Within RPBE//r2SCAN+rVV10, the etch step (*N)2(*NH)SiF + HF(g) + NH3(g) → (*N)(*NH)SiF2 + *NH + NH3(g) (HF breaking the Si-N back bond (to *N), with NH3 as the proton's relay) on β-Si₃N₄(0001) (OH: 6.0 nm⁻², NH: 6.0 nm⁻²) (1.50 nm² surface cell) (remark: r2SCAN+rVV10 missed its lab check on barriers; the surface is metastable, as it has a lower form) is found to have an E(TS) − E(adsorbed reactants) of 1.32 eV, an ETS (relative to separated reactants) of 0.56 eV and an activation energy of the reverse reaction starting from the adsorbed products of -0.01 eV. The reaction O-H* + PH3 → O-PH2* + H2 on methylated amorphous SiO₂ with 2.8 Si-CH₃/nm² and 1.4 OH/nm² (model of SiOCH) (1.45 nm² supercell) was studied in ωB97M-V//r2SCAN+rVV10 (remark: r2SCAN+rVV10 missed its lab check on barriers; one patch of a glass that a learned potential made; the slab may have a lower form), where its ETS − EIS, with the adsorbed state as initial state (IS) equals 3.21 eV and its apparent activation energy relative to the separated reactants equals 2.80 eV. The reaction BH3(g) + H* → BH2* + H2(g) (exchange with a surface group; the two bonds swap partners) at a surface Si atom at a step's edge on Si(001)-(2×1)-H surface with SB steps (unrebonded) (4.73 nm² surface cell) was studied in RPBE//r2SCAN+rVV10 (remark: not checked against measurements; a higher saddle may lie on the way; the saddle covers only a later part of the step), where its surface reaction barrier from the adsorbed reactant, E_act equals 0.77 eV, its TS energy vs. separated reactants equals 0.40 eV and its reverse reaction barrier relative to the adsorbed product state equals 0.34 eV. Within ωB97M-V//r2SCAN+rVV10 with a CCSD(T) cluster correction, the reaction SiH2CH3* → SiH* + CH4(g) (elimination from an adsorbed fragment; the group's CH3 leaves with one of its own H atoms) at the two atoms of one dimer (Ge-SiH2CH3 and Ge-H) on otherwise H-covered Ge(001)-2×1 (2.56 nm² cell) (remark: not checked against measurements) is found to have an E_act, measured from the start of the reaction coordinate of 2.91 eV, a reverse reaction barrier relative to the adsorbed product state of 1.24 eV and a max(Ej − Ei) over all states i and later states j of the reaction path, including the desorbed state of 2.91 eV. The reaction C3H9OSi* + H2 → C3H10OSi + H* at a full inhibitor layer of (dimethylamino)trimethylsilane (bound by SiMe3(NMe2) + H* → SiC3H9* + C2H7N; 3.0 per nm²) on m-ZrO₂(1̄11) hydroxylated with 4.5 bridging OH nm⁻² (1.33 nm² supercell) was studied in HSE06-D3(BJ)//r2SCAN+rVV10 (remark: r2SCAN+rVV10 missed its lab check on layers' densities and losses; a higher saddle may lie on the way; a lower path may exist), where its ETS − EIS, with the adsorbed state as initial state (IS) equals 1.15 eV and its apparent activation energy relative to the separated reactants equals 1.09 eV. Within rev-vdW-DF2//r2SCAN+rVV10, the reaction IiPr → C9H15N2* + H* (by C-H scission; IiPr = 1,3-diisopropylimidazol-2-ylidene) on clean Ru(0001) (1.01 nm² supercell) (remark: r2SCAN+rVV10 missed its lab check on barriers; crowded by its periodic images) is found to have an ETS − EIS, with the adsorbed state as initial state (IS) of 0.63 eV and an apparent activation energy relative to the separated reactants of -2.17 eV. Within r2SCAN+rVV10, the reaction O-H* + SiH3Cl → O-SiH2Cl* + H2 on amorphous Al2O3 with 7.2 OH per nm² (1.11 nm² cell) (remark: this method missed its lab check on barriers; a higher saddle may lie on the way; includes a surface proton's move; one patch of a glass that a learned potential made; other bonds change too; the slab has a lower form) is found to have an ETS − EIS, with the adsorbed state as initial state (IS) of 1.08 eV. Within r2SCAN+rVV10, the reaction Br* + H* → HBr(g) (recombinative desorption) at two neighbouring top atoms (Si-Br and Ge-H) on Si(111) with H termination away from the reaction site (1.15 nm² surface cell) (remark: this method missed its lab check on barriers; a state with two lone dangling bonds may have a lower, spin-polarized form; the saddle may be that of another motion) is found to have an activation energy Ea of 2.70 eV, a reverse reaction barrier relative to the adsorbed product state of 0.05 eV and a max(Ej − Ei) over all states i and later states j of the reaction path, including the desorbed state of 3.01 eV. The reaction SiMe3(NMe2) → SiMe3* + NMe2* (with further changes of bonds; SiMe3(NMe2) = (dimethylamino)trimethylsilane) on OH-terminated amorphous HfO₂ (6.7 OH nm⁻²) (1.19 nm² supercell) was studied in rev-vdW-DF2//r2SCAN+rVV10 (remark: r2SCAN+rVV10 missed its lab check on barriers; one patch of a glass that a learned potential made), where its ETS − EIS, with the adsorbed state as initial state (IS) equals 1.45 eV and its apparent activation energy relative to the separated reactants equals 0.57 eV.